At the HISS + one-dimensional multiphonon theory with HSE06 coupling level, silicon-site carbon neighboring a nitrogen monovacancy in β-Si3N4 (N site in a shell of 3 Si, mean radius 1.74 Å, charge states -2 and -3 with net moments of 1 μB and 0 μB respectively, the -3 state being metastable) (remark: the same atoms are lower as another defect; the repulsion is overstated; such values missed their lab check badly, and real capture can be far faster) shows an electron capture cross section by direct multiphonon emission at room temperature for the defect in charge state -2 of 5.2e-21 cm².
At the LAK on r²SCAN geometries level, an O atom (neighbours Ga at 1.90 Å (which has 3 O), In at 2.15 Å (6 O), In at 2.20 Å (5 O); 3.25 Å from the defect) at an O vacancy (charge 0; the missing O was bonded to 2 Ga and 1 Zn; nearest metals Ga at 1.6 Å, Ga at 1.7 Å, Zn at 2.7 Å, Ga at 3.4 Å and Zn at 3.5 Å) in amorphous In-Ga-Zn oxide (In:Ga:Zn = 2:3:1) (remark: such values missed their lab check; a learned potential made the glass) shows an oxygen-17 quadrupolar coupling C_Q of 4.58 MHz and a ηQ of 0.43.
At the r²SCAN+rVV10 on rescaled r²SCAN geometries level, the C–vacancy complex in Hf in P6_3/mmc (equilibrated vacancies, P_CH4 = P_H2 = 1 bar, provided no compound phase forms) (remark: not checked against measurements; a site further from the vacancy may bind it more; beyond the dilute limit, so only a formal value) shows a log10 of the equilibrium concentration of dissolved C in atoms per host atom at 800 °C of -0.3.
At the r²SCAN level, one impact of a neutral 50 eV Ar atom on SiO2 α-quartz (0001) with 9.7 Q2 (geminal) silanols per nm² (incident along the normal, aimed at a point 0.1 Å from the highest Si atom, on a line that passes 1.36 Å from O at the top and 1.42 Å from O 0.2 Å below the top, slab at 0 K, at the moment of the greatest force on the projectile) (remark: not checked against measurements; one trajectory, not a mean) shows a potential energy relative to the slab at rest and the projectile at infinity of 22.91 eV.
According to PBEsol ΔSCF on HSE06 geometries, an O atom (bonded to 3 Hf at 2.03 to 2.24 Å; 2.5 Å from the defect's centre; 3.3 Å into the amorphous HfO2 from the interface) at an O vacancy (charge 0; 1.9 Å into the amorphous HfO2 from the interface) in a stack of amorphous HfO2 film on amorphous InGaZnO4 (remark: atoms' shifts narrowly missed their lab check; one small model of the interface; includes a wider rearrangement of the stack; atoms move off their sites; the carrier is trapped on other atoms nearby) has an EB(O 1s, with defect) − EB(O 1s, same atom without defect) of 0.39 eV, an O 1s binding-energy shift excluding final-state screening, vs. the same atom with no defect of 0.43 eV and an O 1s chemical shift due to final-state effects, relative to the same atom in the defect-free system of -0.04 eV.
According to rev-vdW-DF2, nitrogen diffusion from below toward the Pt(111) surface (subsurface (up to 2.15 Å deep) → surface, most stable site of each, for the weakest-bound N at 10.6 atoms/nm² (5/cell), others still adsorbed) (remark: not checked against measurements) has an overall energy barrier without zero-point correction of 1.37 eV, a barrier zero-point correction ΔZPE of -0.03 eV and an attempt frequency ν0 (T = 300 °C) of 8.4e+12 s⁻¹.
According to ωB97M-V/SMD//B3LYP-D4, the second intermediate in the aqueous cleavage of the Si-N bond of Si(CH3)(OH)2-NHSiH3 (a cluster model of SiCN) by water (helped by NH3) (3 further explicit waters, etchant at 1 mol/L, associative path; at this point: adduct) has a Wiberg bond order between the central Si and the leaving N of 0.30, an intrinsic atomic orbital (IAO) charge on the Si center of 1.75 e and an IAO-derived partial atomic charge on the N being displaced of -0.95 e.
At the RPBE//rev-vdW-DF2 level, the reaction Ru(Me-amd)2(CO)2(g) + 4 HCOOH(g) → Ru(s) + 4 HCN(g) + 10 CO(g) + 11 H2(g) (Me-amd: N,N'-dimethylacetamidinate) (remark: this method missed its lab check, putting depositions too far uphill) shows a Gibbs free energy change at 200 °C for gaseous reactants and products each at 1 bar of -0.11 eV.
At the HSE level, carbon-site sulfur neighboring a silicon monovacancy in 4H-SiC (4H polytype, charge +1, spin 3/2, on the hexagonal site of Si and the quasi-cubic site of C, about Cs symmetry, nucleus: Si with 4 C at 1.84 to 1.89 Å, 1.84 Å from the atom with the most spin, mean of 4 alike) (remark: a state with opposed spins is lower; the ground state is unsure; the isotropic part lacks core polarization) shows an A_iso(²⁹Si) of 10.8 MHz and an axial component b of the ²⁹Si hyperfine tensor (A∥ = a + 2b) of 0.21 MHz.
At the RPBE//rev-vdW-DF2 level, adsorbed NbI5 on the Si-terminated (10-12) surface of NbSi2 at a preadsorbed Si coverage of 13.7 atoms nm⁻² (simulation cell of 1.53 nm² in the surface plane) (remark: the same calculation in rev-vdW-DF2 missed its lab check on clean surfaces; the surface itself rearranges; the layer has a lower arrangement that the search missed) shows a chemisorption or physisorption energy (negative if bound) of -0.82 eV.
At the optB88-vdW//rev-vdW-DF2 level, the reaction WOCl4* → WCl4* + O* on Si-terminated tetragonal WSi2(112) precovered with 18.5 W per nm² (1.24 nm² cell) (remark: the same calculation in rev-vdW-DF2 missed its lab check on clean surfaces' barriers; an adsorbed state may be short-lived; it may split as it lands; the barrier may be far too high, as the path may not begin at the reactant's lowest pose; the saddle has no imaginary mode on a rigid slab; the layer is metastable; further bonds break past the saddle) shows an energy barrier for the surface reaction from the adsorbed initial state of 0.64 eV.
According to harmonic transition-state theory on rev-vdW-DF2, H transfer from adsorbed CH3CH2I to the surface, leaving adsorbed CH2CH2I, on Rh(111) already bearing 1.9 MeCp ligands per square nanometer (simulation cell of 1.57 nm² in the surface plane) (remark: this method missed its lab check on clean surfaces' barriers; only an estimate, as no saddle converged; may be too fast, as any rise to the separated fragments isn't counted; a reactant or product has no intact minimum; further bonds break past the saddle) has a log10 of the forward rate constant in s⁻¹ at 200 °C of 4.0, a log10 of the forward rate constant in s⁻¹ at 300 °C of 5.5 and a log10 of the forward rate constant in s⁻¹ at 400 °C of 6.5.